ScSbSe2Te2, 2D sheet / DFT (PBE) / density of states within about 0.2 eV of the Fermi level: 0.365 states/eV per atom